DFT results

supported Ru_2 cluster on surface-fluorinated α-Al2O3(0001) carrying 15.3 bridge-bonded F atoms/nm², most stable structure that is 3D or stands on the surface by r2SCAN+rVV10 -> shortest Ru-Ru distance in the cluster 2.10 Å, shortest bond length to surface F 2.70 Å, net Bader charge of the cluster 0.06 e, cluster net spin magnetic moment from Hirshfeld analysis 4.0 Bohr magnetons, binding energy of the cluster to the surface, relative to the free cluster in the same frozen geometry (positive if bound) 0.34 eV